Calculated properties

| Compound | Space group | Case | Theory | Result |
|---|---|---|---|---|
| RuNi3Cu4 | No. 35 | +1.12% shear strain between [010] and [100] | HSE06 | density of states within about 0.2 eV of the Fermi level 0.295 states/eV per atom; spin polarisation near the Fermi level -19.83 %; largest spin moment on one atom 1.470 μB |
| MoMg6 | No. 225 | - | LDA | density of states within about 0.2 eV of the Fermi level 0.864 states/eV per atom; shear modulus (Hill average) 25.32 GPa; Young's modulus (Hill average) 66.15 GPa; elastic constant C11 75.83 GPa; elastic constant C12 47.42 GPa; elastic constant C44 37.27 GPa |
| C40 TiSi2 | No. 180 | +1.5% uniaxial strain along [1-100], other dimensions held | r²SCAN | density of states within about 0.2 eV of the Fermi level 0.375 states/eV per atom; energy relative to the unstrained cell 3.207 meV/atom; uniaxial stress, positive in tension 4.732 GPa |
| Ti2MoGe2 | No. 127 | - | r²SCAN | density of states within about 0.2 eV of the Fermi level 0.359 states/eV per atom |
| Co6SiGe3 | No. 8 | - | PBEsol | density of states within about 0.2 eV of the Fermi level 0.455 states/eV per atom |
| TiTa2Ge2 | No. 127 | - | PBEsol | density of states within about 0.2 eV of the Fermi level 0.339 states/eV per atom |
| Ni3AgIn2Bi | Cm | - | r²SCAN | density of states within about 0.2 eV of the Fermi level 0.576 states/eV per atom |
| ε-Ag3Sn | - | +4.5% shear strain between [010] and [001] | AM05 | density of states within about 0.2 eV of the Fermi level 0.280 states/eV per atom |
| Ni7Ag2 | No. 189 | on the lattice of Ni7Cu2 | PBEsol | density of states within about 0.2 eV of the Fermi level 1.593 states/eV per atom; spin polarisation near the Fermi level -76.48 %; shear modulus (Hill average) 48.98 GPa; Young's modulus (Hill average) 139.8 GPa; elastic constant C11 419.7 GPa; elastic constant C12 335.1 GPa |
| Ti6NiIn | No. 200 | at 1.5 GPa | r²SCAN | density of states within about 0.2 eV of the Fermi level 1.085 states/eV per atom |
| W5Ta | P4/mmm | +1% biaxial strain in the (001) plane | PBEsol | density of states within about 0.2 eV of the Fermi level 0.397 states/eV per atom; energy relative to the unstrained cell 4.967 meV/atom; mean in-plane stress, positive in tension 5.132 GPa |
| Ba6MgAg | I4/mmm | - | r²SCAN+SOC | density of states within about 0.2 eV of the Fermi level 1.204 states/eV per atom |
| AgAuSn | No. 216 | - | vdW-DF-C09 | density of states within about 0.2 eV of the Fermi level 0.371 states/eV per atom; mean Fermi velocity 11.01 10⁵ m/s |
| K2AlF6 | P-3m1 | at 10 GPa | r²SCAN | density of states within about 0.2 eV of the Fermi level 1.287 states/eV per atom |
| Sr4Au3Sb | No. 139 | +1% biaxial strain in the (001) plane | HSE06 | density of states within about 0.2 eV of the Fermi level 0.463 states/eV per atom; energy relative to the unstrained cell 1.776 meV/atom; mean in-plane stress, positive in tension 0.800 GPa |
| Ni5Cu2Au2 | No. 71 | +1% biaxial strain in the (001) plane | PBEsol | density of states within about 0.2 eV of the Fermi level 1.386 states/eV per atom; spin polarisation near the Fermi level -60.73 %; largest spin moment on one atom 0.366 μB; energy relative to the unstrained cell 2.363 meV/atom; mean in-plane stress, positive in tension 3.099 GPa |